Simulation summary

Q: What does r2SCAN+rVV10 give for (cyclopentadienyl)tris(dimethylamido)hafnium adsorbed on a full inhibitor layer of bis(dimethylamino)dimethylsilane (bound by SiMe2(NMe2)2 + H* → SiC4H12N* + C2H7N; 2.1 per nm²), less one molecule per cell, on amorphous SiO<sub>2</sub> with 4.1×10¹⁴ OH/cm² (A = 1.45 nm² per cell) (remark: one patch of a glass that a learned potential made; the reference layer relaxed to a lower form; the slab has a lower form)?
A: The minimum interatomic distance between H of the adsorbed molecule and Si of the substrate surface is 3.00 Å, the elevation of the precursor's Hf above the highest non-hydrogen atom of the undisturbed layer is 0.9 Å and the Bader charge of the adsorbate is 0.01 e.